Simulation summary

compound; symmetry; theory; remark; enthalpy of formation [eV per atom]
WIrCu; #129; HSE06; doubtful: it includes the strain energy of another functional's geometry; -0.01